Simulation summary

Q: What does revM11 give for monoclinic Sb6S4Se2Te3 [Cm, monoclinic]?
A: The calculated lowest direct bandgap is 4.363 eV.